Simulation summary

Compound	System	Method	Remark	Q_Bader of Br (ground state) [e]	Final-state Bader charge of Br, including the core-hole charge [e]	Extra electrons in the adsorbate's Bader volumes with the core hole relative to the ground state (overestimate of charge transfer)	Highest minus lowest initial-state Br 3d5/2 core-level shift (CLS) among like atoms [eV]
bare Ge(100) p(2×2) surface with tilted dimers	Br atom (bonded to Ge of the surface; one of 2 alike) of reacted Br2 (split into 2 × Br (on Ge)), coverage 0.78 per nm²	r²SCAN on r²SCAN+rVV10 geometries	other products may be lower	-0.46	0.14	0.37	0.11